With vdW-DF-cx, we obtain for Zn3CdO2S2 (space group C2, #5) (+3% equibiaxial strain in (001)) a computed smallest direct gap of 0.742 eV. With r2SCAN, we obtain for Cs2KNaOI2 (space group Immm) (+2.4% biaxial strain in the (001) plane, other dimensions held) a mean distance to the nearest neighbour of 2.943 Å, a shortest distance from O to its first shell of neighbours of 2.480 Å and a longest distance from O to its first shell of neighbours of 2.480 Å. Calculations on Li4CaP2 (space group R-3m) with PET-OMat-S+D3(BJ) (machine-learned potential) yield a formation energy of -0.93 eV/atom. With PBEsol, we obtain for Ni2Co3Pd (space group P-6m2, #187) (-0.5% equibiaxial strain in (11-20)) a density of states within about 0.2 eV of the Fermi level of 1.032 states/eV per atom, a spin polarisation near the Fermi level of -68.76 %, a largest spin moment on one atom of 1.804 μB, an energy relative to the unstrained cell of 0.714 meV/atom and a mean in-plane stress, positive in tension of -2.052 GPa.